Calculated properties

Crystal, System, Functional, Remark, "Internuclear distance r(Si–Si), attacked atom to leaving atom [Å]", Si–Cl distance (attacked atom to the molecule's Cl) [Å], Interatomic distance between the reacting molecule's Cl and the migrating H [Å], Separation between the departing silicon and the hydrogen being transferred [Å]
silicon-rich hydrogenated amorphous silicon nitride (SiN:H) with 13% H (modelled as Si52N56H16), "reaction Si-Si + HCl → Si-Cl + H-Si of one molecule with one Si-Si bond, at one 2.28 Å bond picked as typical, with the attacked Si bonded to 2 N and 2 Si, and the leaving Si to 2 N and 2 Si at angles of 86°, 102° and 119° to the bond, in the product", r2SCAN+rVV10, the glass is a bond-switching model; other bonds change too; the attacked bond doesn't fully break, 2.23, 2.25, 4.55, 1.58